Computed values

compound; system; theory; remark; (-/+) transition level below the conduction band [eV]
fluorine incorporated in place of oxygen in a low-density amorphous InGaZnO₄ network (mass density 5.24 g/cm³); averaged over sites; HSE06; "a learned potential made the glass; not checked against measurements; some of its traps are shallow in r2SCAN, and may ionise in a larger cell"; -0.45